First-principles data

Q: What does r2SCAN shifted to the HSE06 gap give for monoclinic PbBe2P2O8 (P21/c, monoclinic)?
A: The refractive index at 14° from [001] at a wavelength of 589 nm is 1.73, the nb(589 nm) is 1.74 and the refractive index at 589 nm for light polarized at 14° to a is 1.75.

Q: What does r2SCAN shifted to the HSE06 gap give for triclinic Cu2Zn3As4O16 (P1, triclinic)?
A: The n (λ = 589 nm, E at 20° to b) is 1.92, the refractive index at 589 nm nearly normal to the bc plane is 2.44 and the refractive index at 30° from [001] at a wavelength of 589 nm is 3.18.